Computed values

(100) HfF₄ surface, reaction Hf* + 4 F* + CF3COOH(g) → Hf vacancy + HfF3(CF3COO)(g) + HF(g) at a top Hf atom (originally bonded to 6 F), surface area of 1.52 nm² per cell by HSE06-D3(BJ)//r²SCAN+rVV10 (remark: r2SCAN+rVV10 missed its lab check on which materials etch) -> overall reaction energy per removed atom 3.48 eV
amorphous In-Zn mixed oxide with a molar In-to-Zn ratio of 1:1, Zn atom (neighbours O at 1.89, 1.90, 1.98 and 2.37 Å; nearest metal Zn at 2.81 Å; 2.37 Å from the defect) at interstitial H (charge +1; as a hydroxyl; nearest metals Zn at 2.4 Å, Zn at 2.6 Å, In at 2.6 Å, In at 2.8 Å and In at 3.0 Å) by DFT (r2SCAN) (remark: such values missed their lab check; a learned potential made the glass) -> electric quadrupole interaction constant C_Q(⁶⁷Zn) 39.1 MHz, η (EFG) 0.43
Si(100)(2×1) with two Cl atoms per dimer (one on each Si), etch step (*Si)2CCl2 + HCl(g) → (*Si)CHCl2 + *SiCl (HCl breaking the C-Si back bond; once the site has reacted with 1 Cl2; C in place of the reacting Si atom), simulation cell of 1.18 nm² by r²SCAN+rVV10 (remark: not checked against measurements; includes the strain of a crowded layer) -> reactant adsorption energy (negative if bound) -0.16 eV, product energy relative to the separated reactants -0.62 eV
amorphous multicomponent oxide with In, Ga and Zn cations in a mole ratio of 1:1:2, O atom (neighbours Ga at 1.87 Å (which has 4 O), Zn at 2.01 Å (4 O), Ga at 2.15 Å (5 O), In at 2.22 Å (5 O)), quenched structure 3, no defects by DFT (r2SCAN) (remark: not checked against measurements; a learned potential made the glass) -> initial-state chemical shift of the O 1s binding energy from its mean in the defect-free film 0.39 eV
the gas-phase dissociative ionization e⁻ + SO2Cl2 → SOCl2 + O⁺ + 2 e⁻ by PBE0-D3(BJ)//ωB97X-D3(BJ) (remark: not checked against measurements) -> thermochemical reaction threshold ΔE(0 K) 17.81 eV
oxygen vacancy (V_O) in amorphous indium gallium zinc oxide with In:Ga:Zn = 1:2:1, number of atoms: 171, sample index: 8 by HSE06 + transition-state theory with r²SCAN prefactors (remark: a learned potential made the glass; not checked against measurements; the highest saddle's energy is only estimated; corrected for the glass's own relaxation) -> activation energy for defect diffusion (charge +2, 100–400 °C) 1.30 eV, log10 of the Arrhenius prefactor of the diffusivity in cm²/s for charge +2 between 100 and 400 °C -1.6
zincblende GeSi (space group F-43m), erbium at the germanium position by DFT (r2SCAN) -> shortest Er–Si bond length, q = +1 2.65 Å, displacement of Er from the lattice site in charge state +1 1.01 Å, shortest Er–Si bond length, q = 0 2.70 Å, displacement of Er from the lattice site in charge state 0 1.03 Å, shortest Er–Si bond length, q = -1 2.72 Å, displacement of Er from the lattice site in charge state -1 1.04 Å
4H-silicon carbide, La-for-Si substitution (La_Si), at the 2a Wyckoff position with 4 C nearest neighbours, average distance 1.88 Å by hybrid DFT (HSE06) (remark: a charge may not be stable; not checked against measurements) -> highest stable charge state 2 e
NH₂/NH-terminated amorphous Si₃N₄ (4.3 NH₂/nm², 4.3 NH/nm²), pentakis(dimethylamido)tantalum adsorbed, A = 1.16 nm² per cell by r²SCAN+rVV10 (remark: one patch of a glass that a learned potential made; the slab has a lower form) -> change in the cell's dipole moment on adsorption (positive if its positive end points outward) 0.03 e Å, ΔE_ZPE of adsorption 0.03 eV, ΔS_ads (harmonic, 250 °C, 1 bar) -214 J/(mol K)
gas-phase dissociative electron attachment e⁻ + tBuBr → tBu⁻ + Br, parent molecule: tert-butyl bromide by CCSD(T)//ωB97X-D3(BJ) (remark: not checked against measurements) -> thermochemical reaction threshold ΔE(0 K) 2.99 eV
single Nb atom on unsupported graphene with a six-carbon hole (one ring) functionalized with H, one per rim atom on all 6 rim atoms by HSE06+rVV10 on r²SCAN+rVV10 geometries (remark: the same calculation in r2SCAN+rVV10 missed its lab check; a lower state that displaces an atom of the sheet isn't counted) -> E_ads at the most favorable site, referenced to the isolated atom, positive for binding 2.08 eV, most favourable site energy, adatom on the perfect sheet taken as zero -0.88 eV
gas-phase reaction SnF4(NHMe2) → SnF4 + HNMe2 by a collision-limit estimate on ωB97M(2)//PBE0-D3(BJ) (remark: not checked against measurements) -> log10 k_∞ (s⁻¹), upper bound, 200 °C 2.9, log10 k_∞ (s⁻¹), upper bound, 300 °C 5.6, log10 k_∞ (s⁻¹), upper bound, 400 °C 7.4
gas-phase dissociative ionization e⁻ + SiMe2(OH) → SiMe(OH) + CH3⁺ + 2 e⁻ by B2GP-PLYP-D3(BJ)//ωB97X-D3(BJ) (remark: not checked against measurements) -> thermochemical reaction threshold ΔE(0 K) 11.99 eV
hexagonal niobium triiodide (NbI₃) (space group P6₃/mcm) by r²SCAN+rVV10//rev-vdW-DF2 (remark: not checked against measurements; has imaginary modes; open d shells are described poorly without a U) -> Δ_fG at T = 200 °C, harmonic, referenced to Nb(s) + I2(g) at p(I2) = 1 bar -0.590 eV atom⁻¹, Δ_fG at T = 300 °C, harmonic, referenced to Nb(s) + I2(g) at p(I2) = 1 bar -0.532 eV atom⁻¹, Δ_fG at T = 400 °C, harmonic, referenced to Nb(s) + I2(g) at p(I2) = 1 bar -0.476 eV atom⁻¹
gas-phase reaction Al(C2H5)F2 → AlF2 + C2H5 by a collision-limit estimate on ωB97M(2)//PBE0-D3(BJ) with Lindemann falloff (remark: not checked against measurements) -> log10(k_max / s⁻¹) at 300 °C in 100 Pa N₂, with k_max an upper bound on the rate constant -11.0
gas-phase reaction Al(tBu)Cl2 → AlCl2 + tBu by a collision-limit estimate on ωB97M(2)//PBE0-D3(BJ) (remark: not checked against measurements) -> log10 k_∞ (s⁻¹), upper bound, 200 °C -14.2, log10 k_∞ (s⁻¹), upper bound, 300 °C -8.4, log10 k_∞ (s⁻¹), upper bound, 400 °C -4.3
tetragonal (P42/nmc) ZrO2 with Si on 6.25% of the cation sites, clamped to the polar phase's (001) plane at -1% biaxial strain, in its own lowest orientation, one quasi-random Zr30Si2O64 cell by DFT (LDA) (remark: not checked against measurements; the tetragonal cell is distorted, and is tetragonal only on average) -> shortest pseudocubic lattice parameter 4.954 Å, median of the three pseudocubic lattice parameters 5.027 Å, longest pseudocubic lattice parameter 5.184 Å
an isolated pair of neutral Ni and Se atoms, lowest electronic state found, positive if the Se end is positive by scalar-relativistic r²SCAN -> electric dipole moment at an internuclear distance of 0.6 Å 2.32 D, electric dipole moment at an internuclear distance of 0.7 Å 1.49 D, electric dipole moment at an internuclear distance of 0.8 Å -0.11 D, electric dipole moment at an internuclear distance of 0.9 Å -1.33 D, electric dipole moment at an internuclear distance of 1 Å -1.15 D, electric dipole moment at an internuclear distance of 1.1 Å -0.32 D
a free-standing (010) film of 6 cation layers cut from monoclinic (P21/c) HfO2, at -3% biaxial strain, bare by PBEsol on r²SCAN+rVV10 geometries (remark: not checked against measurements) -> surface energy per unit area (mean of both faces, relative to the equally strained crystal) 1.49 J m⁻², energy relative to the unstrained bulk monoclinic (P21/c) phase 439.5 meV per cation, energy of the corresponding bulk at the same strain with respect to unstrained monoclinic (P21/c) bulk 55.6 meV per cation, absolute vacuum-level difference between the two surfaces 0.00 eV
ion-pair process e⁻ + RuBr₂(CO)₃ → [RuBr₂(CO)₂]⁻ + [CO]⁺ + e⁻ (gas phase) by PBE0-D3(BJ)//ωB97X-D3(BJ) (remark: not checked against measurements) -> thermochemical reaction threshold ΔE(0 K) 12.20 eV
clean Mo(110) surface, Cl atom (in Cl2Ti; bonded to Ti, and to 3 Mo of the surface) of the adsorbed product of the step TiCl3* → TiCl2* + Cl* (earlier: TiCl4 dissociates at its bond to Cl), surface coverage 0.89 nm⁻² by r²SCAN ΔSCF on r²SCAN+rVV10 geometries (remark: not checked against measurements; the product may have lower forms) -> Cl 2p3/2 BE shift (after adding the work function of the surface without adsorbates, reference: Cl attached to Ti in TiCl₄ vapor) -1.51 eV, initial-state term of ΔE_B(Cl 2p3/2) relative to Cl attached to Ti in TiCl₄ gas, after adding the work function Φ of the adsorbate-free surface 1.12 eV, screening term in ΔE_B(Cl 2p3/2) relative to Ti-bound Cl in TiCl₄(g), with the adsorbate-free work function φ added to the Fermi-referenced E_B -2.63 eV
the gas-phase dissociation NbI3⁻ → NbI2 + I⁻ by ωB97M-V//ωB97X-D3(BJ) (remark: not checked against measurements) -> D(0 K) 2.60 eV
gaseous RhI3⁻, quartet, anion of: rhodium triiodide by ωB97X-D3(BJ) (remark: a ground state's spin is unsure) -> r(Rh-I) (center to ligand) 2.612 Å, I–Rh–I interatomic angle 120 deg
gas-phase reaction SeMe(NCO) → SeMe + NCO by PBE0-D3(BJ) (remark: not checked against measurements) -> bond strength as the dissociation enthalpy at T = 298 K 257.1 kJ mol⁻¹, reaction entropy at 298 K and 1 bar 147 J/(mol K)
the aqueous conversion of [Cu(C2H3N3)2(H2O)3]²⁺ (square pyramidal, doublet, ligand bound by 2 ring N, protonated at ring N ×2) to [Cu(C2H3N3)2(H2O)4]²⁺ (octahedral, doublet, ligand bound by 2 ring N, protonated at ring N ×2), balanced by liquid water; ligand, in any protonation state: 1,2,4-triazole by ωB97M-V/SMD//B3LYP-D4 with no outer waters (remark: not checked against measurements) -> standard Gibbs energy change at 25 °C 7.9 kJ mol⁻¹
gas-phase ion-pair formation e⁻ + Rh(Me-amd)(CO)2 → Rh(Me-amd)(CO)⁻ + CO⁺ + e⁻, Me-amd: N,N'-dimethylacetamidinato by ωB97M-V//ωB97X-D3(BJ) (remark: not checked against measurements) -> thermochemical reaction threshold ΔE(0 K) 15.18 eV
formerly bare TiN(100) after exchanging 1.4 N per nm² for F at 3 F per N, surface area of 0.71 nm² per cell by rev-vdW-DF2//r²SCAN+rVV10 -> E_vac − E_F 4.59 eV, modification-induced work function change, ΔΦ 1.40 eV
H₂SO₄-aided B-O hydrolysis step in the aqueous etching of borosilicate glass (cluster model B(OH)₂-OSi(OH)₃), reactants plus 3 explicit H2O, preformed etchant complex conc. 1 M, associative mechanism by ωB97M-V/C-PCM//B3LYP-D4 (remark: this method missed its lab check) -> free energy of activation ΔG_act (25 °C, max. rise from reactants or any prior minimum) 64.8 kJ mol⁻¹, base-10 logarithm of the per-bond Eyring rate in s⁻¹ at 25 °C and a pre-associated etchant concentration of 1 mol L⁻¹ 1.4
cubic magnesium oxide (MgO) (space group Fm3̄m), Cu-for-Mg substitution (Cu_Mg), q = -1 by DFT-PBEsol -> direction-independent on-site spring constant k of copper 2.9 eV/Å²
the gas-phase dissociative ionization e⁻ + BiMe3 → BiMe2⁺ + CH3 + 2 e⁻ by PBE0-D3(BJ)//ωB97X-D3(BJ) (remark: not checked against measurements) -> thermochemical reaction threshold ΔE(0 K) 9.31 eV
B3-type AlN with cation-site occupancies of 4.17% Mg and 2.08% V, stress-free, Al₄₅Mg₂VN₄₈ SQS supercell, one configuration by DFT (r2SCAN) (remark: not checked against measurements) -> a 4.386 Å
cubic ruthenium aluminide (RuAl) (space group Pm3̄m), shear plane (112), shear direction [1̄1̄1], remaining stresses zero by DFT (r2SCAN) -> ΔV/V_0 at shear strain γ = 1.4% 0.0 %, ΔV/V_0 at shear strain γ = 3.5% 0.1 %, ΔV/V_0 at shear strain γ = 7% 0.2 %, ΔV/V_0 at shear strain γ = 10.5% 0.5 %, ΔV/V_0 at shear strain γ = 14% 0.8 %, ΔV/V_0 at shear strain γ = 17.5% 1.2 %